DFT (PBEsol) predicts that Zr2HfSiO8 (space group No. 82) (remark: doubtful) has an electron effective mass of 2.70 electron masses.

HSE06@PBE predicts that ordered Ge0.25Si0.75O2 (space group No. 5) (-2.4% biaxial strain parallel to (001)) has a calculated band gap of 6.88 eV.